Calculated properties

## CaF2 (Fm-3m), interstitial Co, with the pure elements as reservoirs
DFT-HSE06 results
remark: a lower state may be missing; a hybrid suits this metal reservoir poorly; not checked against measurements
formation energy with Fermi level in mid gap: 1.74 eV
most stable charge with Fermi level in mid gap: 2 e
formation energy with Fermi level at valence band top (charge +3): -8.24 eV
formation energy with Fermi level at valence band top (charge +2): -7.70 eV
formation energy with Fermi level at valence band top (charge +1): -2.33 eV
formation energy with Fermi level at valence band top (charge 0): 5.80 eV

## regular Si-Si bond near the SiO₂/relaxed Si₀.₇₅Ge₀.₂₅(001) interface, at a depth of 1.3 Å in the Si₀.₇₅Ge₀.₂₅ from interface 2, with 2 O + 2 Si as nearest neighbors
TASK results
remark: one site in one model; shallow levels aren't counted
stable charge across the gap of Si0.75Ge0.25: 0.00 e

## amorphous In-Ga oxide (In:Ga = 3:1), In atom (bonded to 5 O; 2.07 Å from the defect) at an O vacancy (charge +2; the missing O was bonded to 4 In; nearest metals In at 2.1 Å, In at 2.2 Å, In at 2.4 Å, In at 2.6 Å and In at 3.5 Å)
DFT-r2SCAN results
remark: such values missed their lab check, which had only other elements; a learned potential made the glass; the structure isn't a minimum in HSE06; the sign means little, as η is near 1
quadrupole coupling C_Q of ¹¹⁵In: 316 MHz
field-gradient asymmetry η: 0.94

## amorphous HfO₂ surface with an F coverage of 6.7 nm⁻², ligand transfer F* + Sn(acac)2 → acac* + SnF(acac), which hands acac to a top Hf atom (originally bonded to 5 F and 1 O), in-plane supercell area: 1.19 nm2
rev-vdW-DF2//r2SCAN+rVV10 results
remark: not checked against measurements; one patch of a glass that a learned potential made; the surface is metastable, as it has a lower form
energy of the most strongly bound state found (relative to the separated reactants): -2.16 eV
reaction energy (from the most strongly bound state found to the separated products): 1.57 eV

## reaction SiO* → O* + Si* on Si-terminated Mo3Si(110) precovered with 11.8 O per nm², periodic surface cell of 1.35 square nanometres
RPBE//rev-vdW-DF2 results
remark: the layer has a lower arrangement that the search missed; the barrier may be too high, as the path starts above the reactants' lowest state; the saddle has no imaginary mode on a rigid slab; the surface itself rearranges; the layer rearranges into a higher form than its reference, and a lower one may exist
energy of the transition state less that on the clean surface, both relative to the gas: 1.04 eV

## tantalum diboride (P6/mmm), Si diffusing interstitially
RPBE on r2SCAN geometries results
remark: not checked against measurements
energy of the true interstitial above the lowest form, where it takes a host atom's site: 3.07 eV

## anatase (titania), vanadium incorporated on the Ti sublattice, charge -1, spin 1, about C2v symmetry, nucleus: V with 6 O at 1.93 to 2.07 Å, part of the defect and with the most spin
DFT-HSE06 results
remark: transition-metal guests' couplings missed their lab check; the orbital term is left out, and may be large
isotropic ⁵¹V hyperfine coupling a: -134 MHz
axial ⁵¹V hyperfine coupling b (A∥ = a + 2b): 53.5 MHz

## gas-phase reaction between MoBr₄ and SiCl₂ yielding the insertion product Mo(SiBrCl₂)Br₃
PW6B95-D3(BJ) on a saddle from the learned potential OrbMol-v2 results
remark: not checked against measurements; DFT didn't confirm this saddle
transition-state electronic energy relative to the separated reactants (triplet path, step 2 of 2): -95.4 kJ/mol

## hexagonal La2O3 (P-3m1), Li on La's site
DD-RSH-CAM results
remark: r2SCAN misplaces the host's 4f levels; the host's gap may be too wide
transition level above valence band (0/-2): 2.25 eV
transition level below conduction band (0/-2): 3.98 eV

## silicon, (Se_Si–Ge_Si) defect complex, charge +1, spin 1/2, about C3v symmetry, nucleus: Si with 4 Si at 2.36 Å, 8.13 Å from the atom with the most spin, mean of 6 alike
PBEsol on HSE06 geometries results
remark: probably depends on the cell's size; the isotropic part lacks core polarization
isotropic ²⁹Si hyperfine coupling a: -13.9 MHz
axial ²⁹Si hyperfine coupling b (A∥ = a + 2b): -0.33 MHz

## shorted thin-film capacitor of wurtzite-structured Zn₀.₆₇Mg₀.₃₃O(0001) with Al-terminated RuAl(001) as top and bottom electrodes, 8 cation layers, cation-ordered alloy with the minority species in zigzag chains, CsCl-structured RuAl strained into lattice match with the film, sharp-interface monodomain model
PBEsol on r2SCAN+rVV10 geometries results
remark: not checked against measurements; the electrode is strained by up to 5.9%; sensitive to the k-mesh; carriers spilled into the film in r2SCAN+rVV10, so barriers and fields reflect a pinned band edge, not the interface
out-of-plane electric field in the film (negative if it opposes the polarization): -1.7 MV/cm

## reaction cyclo[CH2CH2CHCHCH]* → CpH* + H* on Al-terminated D023-ZrAl3(110)
r2SCAN+rVV10//rev-vdW-DF2 results
remark: the same calculation in rev-vdW-DF2 missed its lab check
activation barrier from the adsorbed reactant: 1.21 eV

## gas-phase abstraction pathway from SiHCl₃ + F to SiCl₃ + HF
ωB97M-V on a saddle from the learned potential OrbMol-v2 results
remark: not checked against measurements; DFT didn't confirm this saddle
transition-state electronic energy relative to the separated reactants (doublet path): -2.4 kJ/mol

## SiH3Cl adsorbed on Si-terminated IrSi(011) (axes b < a < c) precovered with 4.4 PF3 per nm², 1.57 nm² cell
optB88-vdW//rev-vdW-DF2 results
remark: the same calculation in rev-vdW-DF2 missed its lab check on clean surfaces
adsorption energy (negative if bound): -0.40 eV

## amorphous W₅₀Si₂₀N₃₀ with one added Au atom, seeded in the largest open-volume sites and relaxed, site-averaged
PBEsol on r2SCAN geometries results
remark: not checked against measurements; a learned potential made the glass; an estimate, as the glass settled further at some sites
solution energy (against bulk Au): 1.00 eV

## overlayer of N(CH₃)₂ on Al-terminated Ni₂Al₃(10-11), periodic surface cell of 1.21 square nanometres
optB88-vdW//rev-vdW-DF2 results
remark: not checked against measurements
mean formation energy per adsorbate (0.8 per nm², against CH4(g), NH3(g) and H2(g)): 0.25 eV
mean formation energy per adsorbate (1.7 per nm², against CH4(g), NH3(g) and H2(g)): 0.16 eV
mean formation energy per adsorbate (2.5 per nm², against CH4(g), NH3(g) and H2(g)): 0.34 eV
mean formation energy per adsorbate (3.3 per nm², against CH4(g), NH3(g) and H2(g)): 0.47 eV
mean formation energy per adsorbate (4.1 per nm², against CH4(g), NH3(g) and H2(g)): 0.58 eV
mean formation energy per adsorbate (5.0 per nm², against CH4(g), NH3(g) and H2(g)): 0.78 eV